[r²SCAN+rVV10] SiO2(101) surface (α-cristobalite) bearing 4.9 OH/nm² as single silanols, reaction O-SiH2I* + O3 → O-SiHI(OOOH)* (oxidant's insertion; following O-H* + SiH2I2 → O-SiH2I* + HI; the grafted Si is bonded to one O of the surface), periodic surface cell, 1.63 nm²: ZPE shift of the forward reaction barrier, from the adsorbed state = -0.11 eV, difference in zero-point energy between the transition state and the separated reactants = -0.06 eV, zero-point energy correction to the adsorption energy before reaction = 0.04 eV, ZPE correction to the reaction energy, separated reactants → product = 0.19 eV